Calculated properties

| crystal | symmetry | system | theory | remark | result |
|---|---|---|---|---|---|
| the aqueous cleavage of the Si-Ge bond of Si(OH)3-GeH3 (a cluster model of SiGe) by water (helped by H3PO4) | - | 3 further explicit waters, etchant at 1 mol/L, associative path | PBE0-D3(BJ)/SMD//B3LYP-D4 | this method missed its lab check; the change with temperature is unreliable; ωB97M-V's barriers for Ge and SiGe are far above those from measured etch rates | common logarithm of the transition-state theory (TST) rate per bond per second in 1 molar etchant at 80 °C -1.4; common logarithm of the transition-state theory (TST) rate per bond per second in 1 molar etchant at 160 °C -0.8 |
| HfO2/SiO2 gate stack on Si0.75Ge0.25(001) biaxially strained to Si | - | Si atom (bonded to 1 H at 1.48 Å and 3 Si at 2.32 to 2.35 Å; bonded to the added H; 4.7 Å into the Si0.75Ge0.25 from the Si0.75Ge0.25/SiO2 interface at the channel's upper face) at N on Si's site with added H (charge 0; 3.2 Å into the Si0.75Ge0.25 from the Si0.75Ge0.25/SiO2 interface at the channel's upper face) in a stack | r2SCAN ΔSCF on HSE06 geometries | atoms' shifts narrowly missed their lab check; one small model of the interface; the alloy is an ordered stand-in; the frozen core made Si's shifts 12% too large in test molecules | Si 2p XPS peak shift towards higher binding energy from the mean peak position inside defect-free Si0.75Ge0.25 -0.15 eV |
| rhombohedral Bi2Se3 | - | Cl at an interstitial site (Cl_i), in the growth that favours it most, with chemical potentials relative to the elements of -1.36 eV for Cl | r2SCAN+rVV10 with HSE06 band edges | a lower state may be missing; the guest may have taken a host atom's site; not converged with the cell's size; not checked against measurements | formation energy at the VBM for charge state -1 2.15 eV; defect formation energy E^f for a mid-gap Fermi level 1.74 eV |
| amorphous-phase Ga2O3 | - | Ga atom (bonded to 4 O at 1.82 to 1.96 Å), defect-free, quenched sample 7 | DFT-r2SCAN | such values missed their lab check; a learned potential made the glass; the sign means little, as η is near 1 | NQCC C_Q for Ga-71 26.0 MHz; electric field gradient asymmetry parameter 0.97 |
| one bromine atom introduced into the amorphous Ti37Al27C36 structure | - | in one cell, at the most stable site, with nearby atoms Al 2.47, Al 2.76, Ti 2.77, Ti 2.77, Ti 2.87 Å away, without zero-point energy | PBEsol on rescaled r2SCAN geometries | not checked against measurements; a site's energy may be too low, if the glass itself settled; a most stable site has a host atom moved to another place, and a lower one may have been missed; a learned potential made the glass | solution energy E_sol at the lowest-energy site (per atom, referenced to Br2 gas) 0.11 eV |
| intermetallic IrAl3 | No. 194 | (11-20) surface plane, Na3As-type structure, 17.1 Å slab, relaxed in the 1×1 cell, cut between atomic planes 2.13 Å apart, with Ir and Al outermost on both sides, for the Al atom 2.31 Å below the outermost atom | DFT-r2SCAN | - | outward relaxation relative to the bulk-terminated position -0.03 Å; in-plane shift Δr_∥ from the bulk lattice site 0.05 Å; partial charge from Bader analysis 1.97 e; minimum Al-Ir distance 2.358 Å |
| Si | No. 227 | bismuth impurity on silicon site at an intrinsic (vacancy-type) Frank partial dislocation, Burgers vector 1/3⟨111⟩, line along ⟨110⟩, fault plane (111), core structure: 5/7 ring, with every atom fourfold, one defect per 15.4 Å of line | DFT-r2SCAN | - | shortest interatomic distance from Bi in the bulk crystal (charge state +1) 2.62 Å; Löwdin charge of Bi in the bulk, charge state +1 0.31 e |
| amorphous In-Ga-Zn oxide (In:Ga:Zn = 2:3:1) | - | O atom (neighbours Ga at 1.89 Å (which has 5 O), In at 2.12 Å (5 O), In at 2.34 Å (6 O), In at 2.42 Å (4 O); 2.52 Å from the defect) at an O vacancy (charge 0; the missing O was bonded to 2 In, 1 Ga and 1 Zn; nearest metals In at 1.9 Å, Ga at 2.2 Å, Zn at 2.4 Å, In at 2.8 Å and Ga at 3.5 Å), 1 eV broadening, energy scale calibrated to ZnO's measured peak | r2SCAN with a full core hole | not checked against measurements; a learned potential made the glass | O K-edge absorption intensity at the top of peak 1 of 4 (as a cross section) 1.01 Mb; peak absorption cross section at the oxygen K edge (2nd peak out of 4) 0.95 Mb; oxygen K-edge X-ray absorption cross section at peak 3 of 4 0.59 Mb; O K-edge absorption cross section at the 4th of 4 peaks 0.42 Mb |
| adsorbed Ti(CH3)Cl3 reacting with adsorbed H to give adsorbed TiCl3 plus adsorbed CH4 on the Al-terminated (110) surface of Al3Ti precovered with 17.1 H per nm² | - | 1.4 nm² cell | r2SCAN+rVV10//rev-vdW-DF2 | the same calculation in rev-vdW-DF2 missed its lab check on clean surfaces' barriers; the layer rearranges into a higher form than its reference, and a lower one may exist; the search may have missed a lower arrangement of the layer; it binds differently on the clean surface | coverage-induced shift of the transition-state energy from its clean-surface value, both relative to the gas phase 0.64 eV |
| monolayer WS2 | - | one impact of a neutral 25 eV Ar atom, incident along the normal, on a line that passes 0.49 Å from S at the top and 1.42 Å from W 1.6 Å below the top, slab at 0 K, at the moment of the greatest force on the projectile | PBEsol on r2SCAN geometries | not checked against measurements; one trajectory, not a mean | potential energy referenced to the undisturbed surface and a distant projectile 11.25 eV |
| B-Nb2O5 | C2/c | Zn on Nb's site | G₀W₀@r2SCAN + r2SCAN relaxation energies | the host's gap is unsure; the carriers probably lie mostly on the host's atoms; a doubtful quasiparticle; not converged with the cell's size; not checked against measurements | (2+/3+) CTL above the VBM 0.41 eV; (+/2+) CTL above the VBM 0.39 eV |
| N diffusion along the coincidence interface of Ir(111) with Ta-terminated WC-type TaN(0001) | - | matched at 16:13 surface cells, rotated by 13.9°, TaN strained by 2.7% and 2.7% | DFT-r2SCAN | this method missed its lab check; an idealized interface | E_segr vs the solute in its ground-state site in bulk Ir (<0 = bound) -3.09 eV |
| sinoite (Si2N2O) | - | C–C complex (CN–CN), charge -1, spin 1/2, about C1 symmetry, nucleus: Si with 1 O at 1.64 Å, 1 N at 1.75 Å and 2 C at 1.75 to 1.80 Å, 1.8 Å from the atom with the most spin | PBEsol on HSE06 geometries | - | net unpaired spin inside the atomic Voronoi polyhedron 0.002 electrons |
| amorphous In-Ga-Zn oxide (In:Ga:Zn = 1:2:1) | - | Ga atom (neighbours O at 1.85, 1.86 and 1.87 Å; H at 1.56 Å; nearest metal In at 3.12 Å; 1.56 Å from the defect) at interstitial H (charge -1; as H on metal; nearest metals Ga at 1.6 Å, Zn at 2.6 Å, Ga at 2.8 Å, Zn at 2.9 Å and In at 3.0 Å) | LAK on r2SCAN geometries | such values missed their lab check; a learned potential made the glass; usually not the lowest form at this charge; includes a lasting rearrangement of the glass | NQCC C_Q for Ga-71 -15.1 MHz; electric field gradient asymmetry parameter 0.73 |
| non-crystalline In–Ga–Zn oxide with [In]:[Ga]:[Zn] = 1:3:6 | - | O atom (bonded to 1 Ga and 3 Zn; 2.71 Å from the defect) at an O vacancy holding one H (charge -1; as H on metal; the missing O was bonded to 1 Ga and 3 Zn; nearest metals Ga at 1.8 Å, Zn at 2.0 Å, Zn at 2.0 Å, Zn at 2.6 Å and In at 3.3 Å) | HSE06 on r2SCAN geometries | such values missed their lab check; a learned potential made the glass; it may ionize in a larger cell; metals trap two of the electrons, and in HSE06 such forms are almost never as stable as charge +1 | ¹⁷O NMR quadrupolar coupling parameter C_Q -2.13 MHz |
| [GaBr2(H2O)4]⁺(aq) | - | octahedral, singlet | ωB97M-V/SMD//B3LYP-D4 with 12 explicit outer waters | - | net IAO charge on the outer-sphere waters 0.56 e |
| clean Cu2O(111) surface | - | surface O atom (bonded to H and 3 Cu; 0.1 Å below the adsorbate-free surface's top heavy atom) beside reacted HBr (split into Br (on Cu) and H (on O)), coverage 0.81 per nm² | PBEsol ΔSCF on r2SCAN+rVV10 geometries | its lab check passed, but had no case like this; another termination may be more stable; the surface is metastable, as it has a lower form; includes a rearrangement of the slab; other products may be lower | O 1s BE (vs. E_vac of the adsorbate-free surface, one-point calibration to experiment) 538.00 eV; ΔBE(O 1s) vs. the substrate peak 1.99 eV |
| amorphous In-Zn mixed oxide with a molar In-to-Zn ratio of 1:1 | - | O atom (neighbours Zn at 1.93 Å (which has 4 O), In at 2.16 Å (6 O), In at 2.21 Å (5 O), In at 2.23 Å (5 O); 2.73 Å from the defect) at an O vacancy holding one H (charge +1; as H on metal; the missing O was bonded to 2 In and 2 Zn; nearest metals Zn at 1.9 Å, In at 2.1 Å, Zn at 2.6 Å, In at 3.0 Å and In at 3.6 Å) | DFT-r2SCAN | not checked against measurements; a learned potential made the glass; without the cell's charged background, about 0.2 eV higher per unit of positive charge; with the core hole its sign may differ | O 1s binding energy shift in the initial-state approximation, relative to the O mean in the pristine film 0.36 eV; defect-induced initial-state shift in the O 1s binding energy of the same atom 0.18 eV |
| ordered AlSb0.125As0.875 | No. 216 | Ta-on-Al substitution (TaAl), an ordered alloy, on the 16e site with 4 As neighbours at a mean 2.48 Å | DFT-HSE06 | - | nearest-neighbor Ta-As distance (charge state +2) 2.49 Å; displacement of Ta from the lattice site in charge state +2 0.05 Å; nearest-neighbor Ta-As distance (charge state +1) 2.53 Å; displacement of Ta from the lattice site in charge state +1 0.03 Å; nearest-neighbor Ta-As distance (charge state 0) 2.55 Å; displacement of Ta from the lattice site in charge state 0 0.01 Å |
| ordered monolayer of NbOI2-type TaOClBr with alternating Cl and Br bridges whose metals pair up across Cl | - | in a form with no polar shift, on the polar form's lattice | DFT (LDA) | not checked against measurements; it has no polar well | energy relative to the polar phase 0.0 meV per 8-atom cell |
| monoclinic HfO2, space group P21/c, with Si on 6.25% and Sn on 6.25% of cation sites | - | stress-free, one quasi-random Hf28Si2Sn2O64 cell | DFT (LDA) | - | one third of the trace of the static dielectric tensor at fixed strain 17.8; ε_min^S (static, smallest principal value) 14.8; ε_2^S (static, ε_1^S ≤ ε_2^S ≤ ε_3^S, principal values) 17.5; maximum principal static dielectric constant, strain-clamped 21.1 |
| zinc in place of an ruthenium atom in amorphous Ru50Ta50 | - | mean over sites | DFT-r2SCAN | not checked against measurements; a learned potential made the glass; only 2 sites gave a value; sites were chosen for an easy hop of the host's atom | dopant–vacancy pair binding energy, adjacent Ru vacancy, positive if attractive -0.20 eV; migration barrier into a neighboring Ru vacancy 0.46 eV |
| ZrSi2 | Cmcm | Ni migration by the vacancy mechanism, on Zr's site, paired with a vacancy of Zr, axes c < a < b | RPBE on r2SCAN geometries | the same calculation in r2SCAN missed its lab check | E_a for diffusion at constant c_v 3.14 eV |
| CH2CH(CH2)NC(CH2)NC(CH2)CH2* → CH2C(CH2)NC(CH2)N* + CH2CHCH2* step on the Ni/Si-terminated NiSi(010) slab (bulk axes ordered b < a < c) | - | - | rev-vdW-DF2 | this method missed its lab check | reaction barrier measured from the adsorbed reactant 0.96 eV |